First-principles data

Calculations on PbMn₃O₆ [#146] with DFT (r2SCAN) yield an atomic volume of 11.4 Å^3/atom. With DFT (r2SCAN), we obtain for TaNiB [#63] a volumetric mass density of 12.63 g/cc, a formation energy ΔEcp relative to the most competing phases of 31 meV atom⁻¹, an energy of cohesion of 6.91 eV/atom and a total density of states (TDOS) at EF of 0.33 per eV per atom. Measurements on InF3 (R-3c) find a formation enthalpy of -1189.9 kJ/mol, or -3.0831 eV/atom (298 K). Calculations on InF₃ [#204] (NM calculation) with DFT-PBE yield a heat of formation of -2.49 eV/atom. Calculations on Rb₃NiO₂(O₂)₂ [#2] with r2SCAN+U yield a theoretical bandgap of 0.78 eV. With r2SCAN+U, we obtain for Ca₂Fe₃O₈ [#1] a heat of formation of -1.98 eV/atom. Calculations on Hg₃F₇ [#12] with DFT (r2SCAN) yield a volumetric mass density of 8.21 g/cc, a formation energy ΔEcp relative to the most competing phases of 41 meV atom⁻¹ and an energy of cohesion of 2.19 eV/atom. Calculations on Rb₂CuCl₄ [#64] with DFT (r2SCAN) yield a theoretical minimum vertical gap between the valence and conduction bands of 1.31 eV. Calculations on GdNi₂B₂ [#15] with DFT (r2SCAN) (remark: the magnetic order is undecided) yield a maximum local magnetic moment of 7.01 μB, a magnetization of 1.38 T, a magnitude of the spin polarization at the Fermi level of 2 % and an E(lowest non-FM order) − E(FM) of 2 meV per magnetic atom. When Ag2PbGeS4 (orthorhombic, Ama2) is measured, the band gap is 1.68 eV. Calculations on Ag₂PbGeS₄ [#31] with hybrid DFT (HSE06) yield a theoretical minimum vertical gap between the valence and conduction bands of 2.62 eV. With hybrid DFT (HSE06), we obtain for YMg₂F₇ [#162] a theoretical bandgap of 8.33 eV. Calculations on SmO(OH) [P63mc] with vdW-DF-cx (remark: 4f moments left out) yield a net spin moment of 0.00 μ_B/atom. Calculations on Ti₂Nb₃Rh₃C [#193] with DFT (r2SCAN) yield a heat of formation of -0.56 eV/atom. Calculations on K₂ZnP₂ [#36] with DFT (r2SCAN) yield a volumetric mass density of 2.71 g/cc, a formation energy ΔEcp relative to the most competing phases of 58 meV atom⁻¹ and an energy of cohesion of 2.51 eV/atom. With DFT (r2SCAN), we obtain for Pd2AgCd [Fm-3m] a bulk modulus B0 of 133 GPa. Calculations on ScHfCo₂ [#225] with DFT (r2SCAN) yield a theoretical bandgap of 0.00 eV. Calculations on LaYCl₃ [#12] with HSEsol yield a theoretical minimum vertical gap between the valence and conduction bands of 0.94 eV, a volumetric mass density of 4.00 g/cc and a formation energy ΔEcp relative to the most competing phases of 45 meV atom⁻¹. Calculations on Rb4BiSbCl12 [R-3m] with r2SCAN+rVV10 yield a heat of formation of -1.67 eV/atom. Experimentally, CaO (Fm-3m) has a band gap of 7.0 eV (NaCl type, approximate value). Calculations on rock-salt CaO [Fm-3m] with DD-r2SCANH yield a theoretical bandgap of 6.73 eV. Measurements on RbCoO2 (orthorhombic, Pbca) find a density of 4.46 g/cm³ (powder, directly measured, not X-ray density). Calculations on RbCoO₂ [#122] with r2SCAN+U yield a volumetric mass density of 4.56 g/cc and a formation energy ΔEcp relative to the most competing phases of -21 meV atom⁻¹. With r2SCAN+U, we obtain for La₂CrOI₆ [#11] a theoretical bandgap of 0.90 eV. Experimentally, SnO (romarchite, P4/nmm) has a formation enthalpy of -285.8 kJ/mol, or -1.481 eV/atom. Calculations on SnO [#161] with optB86b-vdW yield a heat of formation of -1.21 eV/atom. With DFT (r2SCAN), we obtain for Na2AuGe [P63/mmc] a heat of formation of -0.28 eV/atom. With DFT (r2SCAN), we obtain for BaRuP [#129] a bulk modulus B0 of 39 GPa. With DFT (r2SCAN), we obtain for YFe2O4 [P2/c] a net spin moment of 0.00 μ_B/atom.